{"formula": "NaAgF2", "sg": "P21/m", "xc": "r2SCAN", "length of lattice vector a [Å]": 4.680, "unit-cell parameter b [Å]": 3.260, "c [Å]": 7.010, "theoretical density [g/cc]": 5.263, "mean nearest-neighbour distance [Å]": 2.289, "angle β between the conventional lattice vectors a and c [degrees]": 95.01}